Simulation summary

LAK on r2SCAN geometries run on amorphous oxide of In and Zn in the atomic ratio 5:1, O atom (bonded to 2 In and 1 Zn; 3.70 Å from the defect) at an O vacancy holding one H (charge +1; as H on metal; the missing O was bonded to 3 In and 1 Zn; nearest metals In at 2.1 Å, In at 2.2 Å, In at 2.6 Å, Zn at 3.3 Å and In at 3.4 Å) (remark: such values missed their lab check; a learned potential made the glass) finished: nuclear quadrupole coupling constant C_Q of ¹⁷O = 3.53 MHz
r²SCAN run on amorphous In-Ga-Zn-O (In:Ga:Zn = 1:3:6), O atom (bonded to 1 In, 1 Ga and 1 Zn; 3.54 Å from the defect) at interstitial H (charge +1; as a hydroxyl; nearest metals Zn at 2.3 Å, Zn at 2.4 Å, Zn at 2.8 Å, Zn at 2.9 Å and In at 2.9 Å) (remark: such values missed their lab check; a learned potential made the glass) finished: nuclear quadrupole coupling constant C_Q of ¹⁷O = 5.47 MHz, asymmetry η_Q of the quadrupole coupling tensor = 0.74